First-principles data

GaAlN2 (P4/mmm), +1.6% biaxial strain in the (001) plane, other dimensions held by DFT (PBEsol) → average nearest-neighbor distance ⟨d$_{NN}$⟩ 2.071 Å, shortest N nearest-neighbour distance 2.071 Å, distance from nitrogen to the furthest atom in its first coordination sphere 2.103 Å
WPtSe4 (P2/m), at 1.5 GPa by rVV10 → a-axis lattice constant 5.516 Å, cell length b 3.591 Å, unit cell dimension c 6.629 Å, calculated density 8.789 g/cm³, average nearest-neighbor distance ⟨d$_{NN}$⟩ 2.565 Å, shortest Se nearest-neighbour distance 2.552 Å